| compound | space group | theory | bulk modulus [GPa] |
|---|---|---|---|
| tetragonal Pt₃V₂ | #139 | PET-OMAD-S (machine-learned potential) | 255 |
| tetragonal Al₇Ir₂Ca | #139 | PET-OMat-S (machine-learned potential) | 85 |
| hexagonal GaZn₄Pt₂Si | #187 | PET-OMAD-S (machine-learned potential) | 132 |
| Hg2ZnSTe2 | I-4m2 | PBEsol | 50 |